DFT results

compound, space group, system, method, remark, result
Ni in place of one Pd atom 3.9 Å below the Pd(100) surface, -, -, BEEF-vdW on rescaled rev-vdW-DF2 geometries, "the same calculation in rev-vdW-DF2 missed its lab check on pure metals; magnetic, but relaxed without spin", formation energy of substitutional Ni with respect to elemental solid Pd and ferromagnetic bulk Ni 0.17 eV
Cu, Fm-3m, "interstitial N (N_i) diffusion, under 1 bar of N2, as if the solution stayed dilute and no compound formed", r2SCAN+rVV10 + harmonic transition-state theory on rescaled r2SCAN geometries and vibrations, the same calculation in r2SCAN missed its lab check on diffusivities, log10 permeability in atoms/(m·s) at 100 °C -22.2; log10 permeability in atoms/(m·s) at 400 °C -3.8; log10 permeability in atoms/(m·s) at 800 °C 4.7
gas-phase dissociative ionization e⁻ + Ru(EtCp)(CO)2 → Ru(CO)2⁺ + EtCp + 2 e⁻, -, -, PBE0-D3(BJ)//ωB97X-D3(BJ), not checked against measurements, thermodynamic threshold (T = 0 K) 11.51 eV
"aqueous conversion of [Bi(OH)4]⁻ (seesaw, singlet) to [Bi(OH)4(H2O)]⁻ (square pyramidal, singlet)", -, balanced by liquid water, ωB97M-V/SMD//B3LYP-D4 with 12 explicit outer waters and a learned potential's vibrations, not checked against measurements; unsure by about 10 kJ/mol, standard free energy change ΔG° at 25 °C 5.0 kJ/mol
MoPt2Si3, Pmc21, "r2SCAN structure, axes a < c < b", PBEsol + Boltzmann transport with a constant mean free path, the same calculation in r2SCAN missed its lab check; so anisotropic that a polycrystal's value can lie far from the mean, "initial slope dρ_H/dB of the ordinary Hall resistivity for B ∥ a at 295 K (negative if electron-like) -2.93 ×10⁻¹⁰ m³/C; ordinary low-field Hall coefficient RH for B ∥ b at 295 K (negative for electrons) 1.27 ×10⁻¹⁰ m³/C; low-field ordinary RH (295 K, H ∥ c) 0.296 ×10⁻¹⁰ m³/C; direction-averaged ordinary low-field Hall coefficient RH at 295 K (negative for electrons) -0.455 ×10⁻¹⁰ m³/C"
wurtzite ZnO, -, "H in an interstitial position complexed with a substitutional Sn impurity at the Zn site (H_i–Sn_Zn), charge +1, atom: Zn with 4 O at 1.94 to 2.03 Å, 2.3 Å from the defect", r2SCAN, -, net Bader charge on Zn in the ground state 1.26 e; defect-induced change in the Bader charge on zinc -0.01 e
aqueous cleavage of the Sn-O bond of Sn(CH3)(OH)2-OSn(OH)2CH3 (a cluster model of a tin-oxo resist) by acid hydrolysis with H3O⁺, -, "3 further explicit waters, etchant at 1 mol/L, hydrolysis", ωB97M-V/SMD//B3LYP-D4, "this method missed its lab check; the change with temperature is unreliable; rough, as its top isn't a saddle; the metal has fewer neighbors than in many solids, so may react far more easily than its film; the metal may hold too few waters; ωB97M-V's barriers on metals are below measured ones; forms with a further bridge, which can be much lower, were left out", Δ‡G at 80 °C (greatest increase from the reactants or any preceding local minimum) 12.2 kJ/mol; log10 of the Eyring rate constant per bond (s⁻¹) at 80 °C and 1 M etchant 11.1; Δ‡G at 160 °C (greatest increase from the reactants or any preceding local minimum) 17.2 kJ/mol; log10 of the Eyring rate constant per bond (s⁻¹) at 160 °C and 1 M etchant 10.9
wurtzite GaN, -, "substitutional Br impurity at the N site (BrN), with the pure elements as reservoirs", rev-vdW-DF2 with HSE06 band edges, not converged with the cell's size; not checked against measurements, defect formation energy with EF halfway between the VBM and CBM 2.92 eV; equilibrium charge state for a mid-gap Fermi level 2 e